Simulation summary

| formula | case | functional | remark | island binding energy per atom with respect to well-separated adatoms (> 0 if bound) [eV] | dissociation energy for loss of one atom as an isolated adatom [eV] |
|---|---|---|---|---|---|
| supported Ru_3 cluster on the θ-TaN(0001) surface with a complete NH layer in the next N positions | lowest-energy isomer identified, without surface reaction | RPBE | the same calculation in r2SCAN+rVV10 missed its lab check; the intact adatom is only metastable; rests on an intact structure that is metastable against reacting with the surface; an idealized termination | 0.94 | 1.66 |